First-principles data

r²SCAN+U gives Cu7Mn11O24 [P1] a density of 5.42 g/cm³, an energy above competing phases of 24 meV/atom and a states at Fermi level of 0.06 per eV per atom.